Formula & Symmetry & System & Theory & Remark & Result \\
\hline
Zr6CoAs2 & P-62m & r2SCAN structure & r2SCAN + SOC + Boltzmann transport with a constant mean free path & the same calculation in r2SCAN missed its lab check; so anisotropic that a polycrystal's value can lie far from the mean & ordinary Hall effect (OHE) coefficient in a weak a-axis magnetic field at 295 K (negative for electrons) -1.01 ×10⁻¹⁰ m³/C; R_H (ordinary, B → 0, B ∥ c, T = 295 K, negative if electron-like) 9.85 ×10⁻¹⁰ m³/C; ordinary R_H at 295 K (low-field limit, directional average, negative if electron-like) 2.61 ×10⁻¹⁰ m³/C \\
Pt₃Ta & P2₁/m, No. 11 & crystal structure from r²SCAN, cell edges a, b, c in order of increasing length & HSE06 + Boltzmann transport with a constant mean free path & the same calculation in r2SCAN missed its lab check; a component's sign depends on the scattering that is assumed; so anisotropic that a polycrystal's value can lie far from the mean & ordinary R_H at 295 K (low-field limit, directional average, negative if electron-like) -5.73 ×10⁻¹⁰ m³/C \\